SnSe(010) [Cmcm]/hexagonal InN(11-20)
functional: r²SCAN+rVV10
work of separation per unit area: 1.26 J/m2
shortest interfacial contact distance: 2.28 Å
dipole potential step across the interface: -0.40 eV

cubic AlAs(110)/cubic CeO2(110)
functional: r²SCAN+rVV10
work of separation per unit area: 1.89 J/m2
shortest interfacial contact distance: 1.77 Å
dipole potential step across the interface: 2.11 eV

hexagonal WSe2(0001)/monoclinic BiO2(100)
functional: r²SCAN+rVV10
work of separation per unit area: 0.25 J/m2
shortest interfacial contact distance: 3.47 Å
dipole potential step across the interface: 0.01 eV

tetragonal TiGa3(001)/orthorhombic K2Se3(010)
functional: r²SCAN+rVV10
remark: this method failed a lab check: work of separation
work of separation per unit area: 1.91 J/m2

orthorhombic TiGe2(001)/tetragonal Ca2ZnN2(001)
functional: r²SCAN+rVV10
remark: this method failed a lab check: work of separation
work of separation per unit area: 1.30 J/m2

orthorhombic AlInN2(110) [wurtzite (10-10)]/tetragonal BaS3(101)
functional: r²SCAN+rVV10
work of separation per unit area: 0.86 J/m2
shortest interfacial contact distance: 1.83 Å
dipole potential step across the interface: 0.92 eV

Ta(110)–rock salt-type TiN(001) interface
functional: r²SCAN+rVV10
interface separation energy: 2.78 J/m2
adhesion work (no more than twice the surface energy of the metal): 2.78 J/m2
contact angle (CA): 91 degrees
equilibrium interface separation deq: 1.60 Å

C2/m CuAl(10-1) on P-421c Pd4Se(100)
functional: r²SCAN+rVV10
work of separation per unit area: 4.29 J/m2
shortest interfacial contact distance: 2.33 Å
V_CPD: -0.54 eV

hexagonal WC(11-20)/rhombohedral LiPb(11-20)
functional: r²SCAN+rVV10
work of separation per unit area: 2.37 J/m2
shortest interfacial contact distance: 2.07 Å
V_CPD: 0.96 eV

rhombohedral MgCN2(01-12)/rhombohedral NaLuS2(0001)
functional: r²SCAN+rVV10
work of separation per unit area: 0.33 J/m2
shortest interfacial contact distance: 2.35 Å
dipole potential step across the interface: 0.70 eV

Im-3m Fe(110) on Im-3 IrP3(110)
functional: r²SCAN+rVV10
remark: this method failed a lab check: work of separation
work of separation per unit area: 3.52 J/m2

cubic IrP3(110)/cubic Li2Se(110)
functional: r²SCAN+rVV10
work of separation per unit area: 1.03 J/m2
shortest interfacial contact distance: 2.48 Å
dipole potential step across the interface: 0.88 eV